Rb4Mg3Cl10 [I4/mmm, no. 139]; r2SCAN+rVV10 shifted to the HSE06 gap; refractive index extrapolated to infinite wavelength 1.66; electronic part of the relative permittivity (εel) 2.76; refractive index at 589 nm 1.68; birefringence in the long-wavelength limit 0.001; Δn at 589 nm 0.001; Abbe no. 51
BaZr2N3 [Immm, no. 71]; DFT-r2SCAN; mean atomic volume 15.8 A^3/atom
ZrRuRhAl [F-43m, no. 216]; DFT-r2SCAN; plasma energy 0.89 eV; Fermi velocity vF (rms) 3.32 ×10⁵ m/s; bulk resistivity × electron mean free path 225 ×10⁻¹⁶ Ω m²
MAX-phase Mo2GaC; DFT-r2SCAN; mean Mo Bader volume 13.8 Å^3; mean Ga Bader volume 16.2 Å^3; mean C Bader volume 9.1 Å^3
CuAu-ordered Ga2SbAs [P-4m2]; r2SCAN+rVV10; K0 64 GPa
Cr2P3TeO12 [Cc, no. 9]; r2SCAN+U; average Cr Bader charge 2.02 e; average P Bader charge 3.90 e; average Te Bader charge 1.89 e; average O Bader charge -1.47 e
SrAg5Al2 [Immm, no. 71]; DFT-r2SCAN; modulus of rigidity 20.6 GPa; elastic modulus (E) 56.1 GPa; Poisson's ratio (μ) 0.36; volumetric mass density 6.87 g/cm3; bulk modulus of elasticity 64.8 GPa; universal anisotropy factor AU 0.74
SrNiF6 [R-3]; r2SCAN+U; minimum Ni–F interatomic distance 1.77 Å; minimum Sr–F interatomic distance 2.48 Å